Computed values

crystal & space group & case & theory & result \\
\hline
Gd₂MnFe₂ & No. 71 & at 7.5 GPa & LDA+U & magnetization M 2.71 μ_B/atom \\
BaMg7O8 & P-6m2 & - & r2SCAN meta-GGA & formation enthalpy -2.51 eV/atom \\
YSi & No. 11 & - & HSE12s & mean atomic volume 21.5 Å^3/atom \\
Pt₄SiP & No. 166 & - & r2SCAN+SOC & formation enthalpy -0.47 eV/atom \\